Calculated properties

cubic Ca3BaS4 in Pm-3m by PET-OMAD-S (machine-learned potential) -> bulk modulus B 55 GPa
tetragonal Ga2CuLiTe4 in I-4 by PBEsol -> bulk modulus B 42 GPa